water attack that cleaves the Ta–N bond of the oxidized tantalum nitride surface model TaO(OH)2-NHTaO(OH)2 in an aqueous medium, neat H₂O, hydrolytic route, 3 added explicit H₂O by LC-ωPBE-D3(BJ)/SMD//B3LYP-D4 (remark: this method missed its lab check; the metal has fewer neighbors than in many solids, so may react far more easily than its film; the metal may hold too few waters; ωB97M-V's barriers on metals are below measured ones; forms with a further bridge, which can be much lower, were left out) → Gibbs energy barrier at 25 °C (largest rise from the reactants or any minimum reached first) 48.5 kJ/mol, log10 of the Eyring rate per bond in s⁻¹ (25 °C, in pure water) 4.3
reaction SiH3CH3* → CH3* + SiH3* on Si-terminated CoSi2(111) precovered with 3.4 acac per nm², 1.49 nm² cell, acac: acetylacetonate by harmonic transition-state theory on r2SCAN+rVV10//rev-vdW-DF2 (remark: the same calculation in rev-vdW-DF2 missed its lab check on clean surfaces' barriers; the surface itself rearranges; the layer has a lower arrangement that the search missed; the layer rearranges into a higher form than its reference, and a lower one may exist; the barrier may be too low, as DFT didn't follow the whole path) → log10 of the forward rate constant in s⁻¹ (200 °C) -5.7, log10 of the forward rate constant in s⁻¹ (300 °C) -2.6, log10 of the forward rate constant in s⁻¹ (400 °C) -0.5
interstitial In in amorphous HfO2, Fermi level at the middle of the band gap by r2SCAN+rVV10 on r2SCAN geometries (remark: not checked against measurements; a learned potential made the glass) → most stable charge state 3 e
F-terminated α-Al2O3(0001) (10.2 F/nm²), ligand transfer F* + GaCl3 → Cl* + GaFCl2, which hands Cl to a top Al atom (originally bonded to 2 O and 2 F), 1.37 nm² supercell by transition-state theory on RPBE//r2SCAN+rVV10 (remark: r2SCAN+rVV10 missed its lab check on barriers; a higher saddle may lie on the way; the starting site has a lower form) → log10 of the rate of crossing the barrier in s⁻¹ (from the gas at 1 Torr, per free site, 150 °C) -7.8, log10 of the rate of crossing the barrier in s⁻¹ (from the gas at 1 Torr, per free site, 250 °C) -6.2, log10 of the rate of crossing the barrier in s⁻¹ (from the gas at 1 Torr, per free site, 350 °C) -5.1, log10 of the rate constant of crossing the barrier in s⁻¹ (from the adsorbed state, 150 °C) 3.3
supported Nb_3 cluster on a graphene sheet, unreacted with the surface by r2SCAN+rVV10 (remark: this method missed its lab check) → energy of the heaped or upright form less the flat-lying form 1.11 eV
m-ZrO2, F substituting for O complexed with Ti substituting for Zr, charge +1, on the O site with 3 Zr at 2.05 to 2.16 Å, atom: O with 1 Ti at 1.88 Å and 2 Zr at 2.17 to 2.21 Å, 1.9 Å from the defect by PBEsol ΔSCF on r2SCAN geometries (remark: such values missed their lab check) → core-level O 1s binding-energy shift (relative to the same site in the perfect crystal) 0.31 eV, core-level O 1s binding-energy shift (relative to the mean over O's sites in the perfect crystal) 0.09 eV
the aqueous oxidation of the Ge-Ge bond of GeH(GeH3)2-GeH3 (a cluster model of germanium) by H2O2 with HF, 3 further explicit waters, etchant at 1 mol/L, its parts already together, one-step oxidation by PBE0-D3(BJ)/SMD//B3LYP-D4 (remark: this method missed its lab check; B3LYP-D4 and ωB97M-V disagree, so the saddle may be misplaced; ωB97M-V's barriers for Ge and SiGe are far above those from measured etch rates) → Gibbs energy barrier at 25 °C (largest rise from the reactants or any minimum reached first) 137.0 kJ/mol, log10 of the Eyring rate per bond in s⁻¹ (25 °C, 1 mol/L of preassociated etchant) -11.2
4H-SiC, As substituting for Si complexed with Be substituting for Si, 4H polytype, charge 0, spin 1/2, on the hexagonal site of Si and the quasi-cubic site of Si, about C1 symmetry, nucleus: Si with 4 C at 1.86 to 1.90 Å, 1.86 Å from the atom with the most spin, the 2nd highest in isotropic coupling's size of 3 such by r2SCAN on HSE06 geometries → net spin on the atom (in its Voronoi cell) 0.003 electrons
amorphous phase of In-Ga-Zn-O with 2:1:2 cation stoichiometry, O atom (bonded to 1 In, 1 Ga and 1 Zn; 3.89 Å from the defect) at an O vacancy (charge 0; the missing O was bonded to 2 In and 2 Ga; nearest metals In at 1.9 Å, Ga at 2.1 Å, Ga at 2.2 Å, In at 2.4 Å and Zn at 2.9 Å) by r2SCAN (remark: not checked against measurements; a learned potential made the glass; it may ionize in a larger cell; with the core hole its sign may differ) → initial-state O 1s binding-energy shift (relative to its element's mean in the defect-free film) 0.07 eV, initial-state O 1s binding-energy shift (relative to the same atom without the defect) 0.12 eV
GaAs (F-43m) with Tl on 6.25% of the Ga sites (1.4×10²¹ cm⁻³), periodic array of neutral dopants, at the undoped r2SCAN lattice, no spin-orbit coupling by LAK on r2SCAN geometries (remark: the same calculation in HSE06 missed its lab check) → calculated change in the band gap on doping (between the host-like band edges) -0.105 eV
otherwise H-covered Si(001)-2×1 with rebonded SB steps, reaction BH3(g) → BH2* + H* (dissociative adsorption) at two neighbouring rebonded atoms at a step's foot (bare Ge and bare Ge), 4.73 nm² cell by rev-vdW-DF2//r2SCAN+rVV10 (remark: r2SCAN+rVV10 missed its lab check on barriers; a higher saddle may lie on the way; the saddle covers only a later part of the step; the saddle covers only part of the step) → reverse barrier 0.46 eV
V_O in amorphous In-Si-O (In:Si = 5:1 at. ratio) by HSE06 (remark: a learned potential made the glass; not checked against measurements) → standard deviation over sites of the lowest single-hop barrier (charge +2, the vacancy moves) 0.43 eV
fluorine-terminated m-ZrO2(-111) with a F surface density of 18.0 nm⁻², reaction ZrCl2* + F* + HCl(g) → ZrCl3* + HF(g) at a top Zr atom (originally bonded to 6 F; already out on the surface, 6.4 Å from its lattice site), rebuilt surface geometry, in-plane cell area 1.33 nm² by RPBE//r2SCAN+rVV10 (remark: not checked against measurements; the surface has many rebuilt forms, and lower ones may exist; the surface is metastable, as it has a lower form) → reaction energy of the ligand's uptake 0.37 eV
a single N adatom on Mo(100) by PBEsol → distance to the nearest Mo atom (at its lowest site) 2.12 Å, height above the clean surface's outermost atom (at its lowest site) 0.58 Å, Bader charge (at its lowest site) -1.35 e, magnitude of its Hirshfeld spin moment (at its lowest site) 0.00 μB
α-cristobalite SiO2(101) slab bearing 4.9 single silanols (≡Si-OH) per square nanometer of surface, band of the bend of OH bonded to Si (mixed with the Si-O stretch of OH bonded to Si; motion of the slab's own bonds; the higher in wavenumber of 2 such; one mode per cell) at the reacting site after the step O-H* + MoOCl4 → O-MoOCl3* + HCl, 1.6 nm² surface cell by rev-vdW-DF2 (remark: such values missed their lab check in r2SCAN+rVV10; the product may have lower forms) → harmonic wavenumber 933 cm-1
exchange reaction SiHCl(CH2CH3)2(g) + Zn(C2H5)2(g) → SiH(CH2CH3)3(g) + Zn(C2H5)Cl(g) by ωB97X-D3(BJ) → Si-C distance (new bond in the first product) 1.88 Å, Si-C Mayer bond order (new bond in the first product) 1.08, Hirshfeld charge on the Si in the first product 0.34 e, Zn-Cl distance (new bond in the second product) 2.11 Å, Zn-Cl Mayer bond order (new bond in the second product) 1.02, Hirshfeld charge on the Zn in the second product 0.50 e
amorphous In2O3, 108 O atoms, defect-free, quenched sample 6 by r2SCAN (remark: not checked against measurements; a learned potential made the glass) → mean initial-state O 1s binding-energy shift (of the 31 bonded to 3 In, relative to the mean of all) -0.29 eV, mean initial-state O 1s binding-energy shift (of the 76 bonded to 4 In, relative to the mean of all) 0.12 eV
the first intermediate in the aqueous cleavage of the Ge-O bond of Ge(OH)3-OSiH3 (a cluster model of SiGe's oxide) by H3PO4, 6 further explicit waters, etchant at 1 mol/L, associative path; at this point: adduct by ωB97M-V/SMD//B3LYP-D4 → Ge-O Wiberg bond order (bond to the leaving group) 0.61, intrinsic atomic orbital charge on the central Ge 1.73 e, intrinsic atomic orbital charge on the leaving O -1.01 e
Al3Zr (space group I4/mmm), interstitial O next to a vacancy of Zr, D023 structure by LAK + defect scattering theory (remark: not checked against measurements) → residual resistivity in the dilute limit (averaged over directions) 62.4 μΩ cm per at.%
Al2SbAs (space group P-4m2), Mo on Al's site, an ordered alloy by DD-RSH-CAM → zero phonon line (electron capture at charge +1) 0.95 eV, relaxation energy (electron capture at charge +1) 0.25 eV, mean phonon energy (electron capture at charge +1) 24 meV, lower bound on the Huang Rhys factor (electron capture at charge +1) 10.5, classical barrier to nonradiative capture (electron capture at charge +1) 0.50 eV, emission peak if radiative (electron capture at charge +1) 0.70 eV
the reaction Ni(EtCp)* + H* → Ni* + EtCpH* on Al-terminated Ni2Al3(10-11), EtCpH: 1-ethylcyclopentadiene by RPBE//rev-vdW-DF2 (remark: this method puts whole depositions too far uphill) → reaction energy (each species adsorbed separately) 1.14 eV
shorted capacitor of wurtzite Al0.67Sc0.33N (0001) on Al(111) and under Ru(0001), 8 cation planes thick, ordered alloy with zigzag chains of the rarer cation, fcc Al and hcp Ru strained to fit the film, abrupt single-domain model, polarized away from the top interface, planes counted from the interface that the polarization points away from by r2SCAN+rVV10 (remark: not checked against measurements) → density of states at the Fermi level in cation plane 1 0.030 per eV per cation, density of states at the Fermi level in cation plane 2 0.0031 per eV per cation, density of states at the Fermi level in cation plane 3 0.00041 per eV per cation, density of states at the Fermi level in cation plane 4 6.9e-05 per eV per cation, density of states at the Fermi level in cation plane 5 0.00013 per eV per cation, density of states at the Fermi level in cation plane 6 0.00055 per eV per cation
anatase TiO2 (I41/amd) with a 3.12% H fraction on the O sublattice (1.8×10²¹ cm⁻³), neutral dopants on a regular lattice, r2SCAN cell of the dopant-free crystal, SOC off by HSE06 on r2SCAN geometries (remark: this method missed its lab check; the Fermi level is uncertain) → Fermi level above the valence band edge 4.142 eV
O atom substituted for the As of an As dangling bond backed by one As, one Ga and one In, near the interface of Al2O3 on As-terminated In0.5Ga0.5As(001), in In0.5Ga0.5As, 1.3 Å from the lower As-terminated In0.5Ga0.5As(001)/Al2O3 interface (no. 2) by HISS (remark: one site in one model; one charge is only metastable; the defect moves or rebonds away from this site; the same calculation in HSE06 missed its lab check) → transition level above valence band of In0.5Ga0.5As (+2/0) -0.57 eV